Computed values

Q: What does HSE06 give for Mg3Pd2Pt (101) in No. 123 (11.5 Å slab) (remark: doubtful: it includes the strain energy of another functional's geometry)?
A: The surface energy γ is 1.50 J/m².